Computed values

In7P4Sb3 [R3m]
functional: DFT-r2SCAN
formation enthalpy: -0.26 eV atom⁻¹

LaPtIrP2 [I-4m2]
functional: vdW-DF-cx
formation enthalpy: -0.87 eV atom⁻¹

V3PtN [Pmmm]
functional: r2SCAN+SOC
formation enthalpy: -0.82 eV atom⁻¹

CdLuNO [Pmma]
functional: SevenNet-l3i5 (machine-learned potential)
formation enthalpy: -1.48 eV atom⁻¹